At the DFT-HSE06 level, neutral antisite Rh on the Mg sublattice (next to 3 Ag, 4 Au, 6 Mg and 1 Rh) in Mg4RhAu2Ag (#166) (relative to the pure elements, supercell of 32 atoms) (remark: doubtful: it includes the strain energy of another functional's geometry) shows a defect formation enthalpy ΔHf of 1.19 eV.